DFT results

## monoclinic AcNa2IO6 [P21/c]
r²SCAN + SOC results
valence spin splitting: 0.00 meV
valence spin splitting coefficient α: 0.00 eV Å
conduction spin splitting: 0.00 meV
conduction spin splitting coefficient α: 0.00 eV Å

## tetragonal MgSrSi2P4 [I-4]
r²SCAN + SOC results
valence spin splitting: 0.00 meV
conduction spin splitting: 0.00 meV

## monoclinic TiNa2Te3O12 [C2/m]
r²SCAN + SOC results
valence spin splitting: 0.00 meV
valence spin splitting coefficient α: 0.00 eV Å
conduction spin splitting: 0.00 meV
conduction spin splitting coefficient α: 0.00 eV Å

## monoclinic C4H2CsN3O4 [P21/c]
r²SCAN + SOC results
valence spin splitting: 0.00 meV
valence spin splitting coefficient α: 0.00 eV Å
conduction spin splitting: 0.00 meV
conduction spin splitting coefficient α: 0.00 eV Å

## tetragonal K2RbOBr [P4/mmm]
r²SCAN + SOC results
valence spin splitting: 0.00 meV
valence spin splitting coefficient α: 0.00 eV Å
conduction spin splitting: 0.00 meV
conduction spin splitting coefficient α: 0.00 eV Å

## K3ScSb2S6 [C2/m]
r²SCAN + SOC results
valence spin splitting: 0.00 meV
valence spin splitting coefficient α: 0.00 eV Å
conduction spin splitting: 0.00 meV
conduction spin splitting coefficient α: 0.00 eV Å

## stannite-type copper zinc tin sulphide
r²SCAN + SOC results
valence spin splitting: 0.00 meV
valence spin splitting coefficient α: 0.08 eV Å
conduction spin splitting: 2 meV
conduction spin splitting coefficient α: 0.26 eV Å

## monoclinic C4H14Br2N2O [C2/c]
r²SCAN + SOC results
valence spin splitting: 0.00 meV
valence spin splitting coefficient α: 0.00 eV Å
conduction spin splitting: 0.00 meV
conduction spin splitting coefficient α: 0.00 eV Å